triclinic Ba₇BiZn₂ [#1] by r2SCAN -> calculated E_g 0.0 eV
orthorhombic K₂S₃Sn [#62] by r2SCAN -> calculated E_g 1.2 eV
tetragonal AlRe₅V₃W [#139], (116)-oriented surface by r2SCAN -> surface formation energy 3.6 J/m2
tetragonal Al₄N₃Sc₆ [#123] by r2SCAN -> E_f -1.2 eV/atom